Computed values

- Li3Ce4O4S4 [I-42m], (103) surface: r2SCAN meta-GGA surface energy per unit area 0.9 J/m2
- TiZn2Al [P4/mmm, No. 123]: r2SCAN meta-GGA formation energy from the elements -0.4 eV/atom
- CsGd2CuS4 [Cmcm]: r2SCAN meta-GGA density 5.34 g/cc, formation energy with respect to competing phases -26 meV/atom, cohesive energy of the solid 4.93 eV/atom
- (30-31)-oriented GdPd2Al3 surface [P6/mmm, No. 191]: r2SCAN meta-GGA surface energy per unit area 1.6 J/m2
- U2PdC2 [I4/mmm]: r2SCAN+rVV10 calculated bandgap energy 0.0 eV
- γ-titanium aluminide: r2SCAN, from the Fermi surface mean intraband plasma frequency 4.24 eV
- (0 1 0)-oriented Y2Ir surface [Pnma, No. 62]: r2SCAN meta-GGA r2SCAN molecular adsorption energy of CH4 -0.15 eV
- O1-nickel dioxide [P-3m1, No. 164], Rh_Ni: the study of a defect (r2SCAN+rVV10, against HSE06's band edges) mid-gap defect formation energy in the most favourable chemical-potential limit 1.10 eV